We ran PET-OMat-S (machine-learned potential) on Ga2AsBi [P3m1] and found that its bulk modulus is 43 GPa.